DFT results

LiTlNd2Mo4O16 (space group C2/c) / r2SCAN meta-GGA / stiffness matrix element C11 82.4 GPa / stiffness matrix element C12 36.2 GPa / stiffness matrix element C13 27.9 GPa / stiffness matrix element C22 110 GPa / stiffness matrix element C23 36.3 GPa / stiffness matrix element C33 89.0 GPa
α-WO3 (space group P4/nmm) / r2SCAN meta-GGA / stiffness matrix element C11 354 GPa / stiffness matrix element C12 196 GPa / stiffness matrix element C13 89.5 GPa / stiffness matrix element C33 178 GPa / stiffness matrix element C44 60.7 GPa / stiffness matrix element C66 285 GPa